{"formula": "amorphous phase of In-Ga-Zn-O with 3:1:2 cation stoichiometry", "case": "O atom (of those within 4 Å) whose 1s level changes most at an O vacancy holding one H (charge -1; with two electrons trapped on metals)", "xc": "DFT-r2SCAN", "remark": "such values missed their lab check; a learned potential made the glass; most sites may ionize in a larger cell; some sites aren't minima in HSE06; some sites include a lasting rearrangement of the glass; most sites are probably less stable than at charge +1", "size of the quadrupole coupling C_Q of ¹⁷O (mean over 22 sites) [MHz]": 3.50, "size of the quadrupole coupling C_Q of ¹⁷O (lowest of 22 sites) [MHz]": 1.42, "size of the quadrupole coupling C_Q of ¹⁷O (highest of 22 sites) [MHz]": 5.46, "scatter (1σ) of the size of the quadrupole coupling C_Q of ¹⁷O (over 22 sites) [MHz]": 1.27, "size of the quadrupole coupling C_Q of ¹⁷O (mean over the 4 sites where it's bonded to 2 In and 1 Ga) [MHz]": 4.41, "size of the quadrupole coupling C_Q of ¹⁷O (mean over the 3 sites where it's bonded to 2 In, 1 Ga and 1 Zn) [MHz]": 2.02}